Simulation summary

crystal & space group & system & theory & result \\
\hline
Mg₄Y₅Ag & P4/mmm & - & DFT (r2SCAN) & lattice constant a 3.771 Å; lattice constant c 18.87 Å \\
Zr₃Ti₃Ge₂Si(10-10) surface & P-62m & 18.2 Å film & DFT (r2SCAN) & mean distance to the nearest neighbour 2.665 Å; distance between the film's outermost nuclei 16.73 Å; shortest distance between two atoms 2.518 Å \\
Mg2Rh2Si & P4/mbm & (100) surface, 6.1 Å film & DFT (r2SCAN) & mean distance to the nearest neighbour 2.429 Å; distance between the film's outermost nuclei 4.858 Å; shortest distance between two atoms 2.208 Å \\
Fe₄IrAl₅(110) surface & P4/mmm & 8.2 Å film & DFT-PBEsol & mean distance to the nearest neighbour 2.476 Å; distance between the film's outermost nuclei 6.571 Å; shortest distance between two atoms 2.446 Å \\
SrMg₃ZnO₅ & Cm & - & MACE-MPA-0 (machine-learned potential) & bulk modulus 88 GPa \\
Zr₂TiGa₂ & P4/mbm & - & BEEF-vdW & net moment 0.35 μB per atom \\
MgLa₂(100) surface & Cmcm & 5.7 Å film & DFT (r2SCAN) & surface energy 0.82 J/m² \\
SrMg₂Ag(001) surface & Cmcm & 12.6 Å film & PET-OMAD-S (machine-learned potential) & surface energy 0.73 J/m² \\